{"formula": "Ag1 Sb3 Ti5", "sg": "P6_3/mcm", "xc": "r²SCAN", "net spin moment (with spin-orbit coupling) [μB per formula unit]": 0.54}
{"formula": "Na2U3S8", "sg": "C2/m", "xc": "r2SCAN+rVV10", "net spin moment (with spin-orbit coupling) [μB per formula unit]": 1.85}
{"formula": "Cu2 Pt1 Y8", "sg": "C2/m", "xc": "r²SCAN", "net spin moment (with spin-orbit coupling) [μB per formula unit]": 0.59}
{"formula": "Ni1 Pt1", "sg": "Pm", "xc": "r²SCAN", "net spin moment (with spin-orbit coupling) [μB per formula unit]": 1.19}
{"formula": "La5 N1 Sn2 Te1", "sg": "P4/mmm", "xc": "r2SCAN+rVV10", "net spin moment (with spin-orbit coupling) [μB per formula unit]": 0.95}
{"formula": "Sn2 Ta3 Ti3", "sg": "Pmm2", "xc": "r²SCAN", "net spin moment (with spin-orbit coupling) [μB per formula unit]": 3.54}
{"formula": "O2 Sc4 Sn3 Y2", "sg": "I4/mmm", "xc": "r²SCAN", "net spin moment (with spin-orbit coupling) [μB per formula unit]": 0.71}
{"formula": "Y2CuSn2", "sg": "C2/m", "xc": "r²SCAN", "net spin moment (with spin-orbit coupling) [μB per formula unit]": 0.46}
{"formula": "Si2 Te2 Y5", "sg": "Cmce", "xc": "r2SCAN+rVV10", "net spin moment (with spin-orbit coupling) [μB per formula unit]": 1.80}
{"formula": "Ir2 Rh1 V3", "sg": "P4/mmm", "xc": "r²SCAN", "net spin moment (with spin-orbit coupling) [μB per formula unit]": 1.61}
{"formula": "O12 Sr1 W4", "sg": "Im-3m", "xc": "r2SCAN+U", "net spin moment (with spin-orbit coupling) [μB per formula unit]": 0.00}
{"formula": "Nb3 Pt2 V3", "sg": "R32", "xc": "r²SCAN", "net spin moment (with spin-orbit coupling) [μB per formula unit]": 0.67}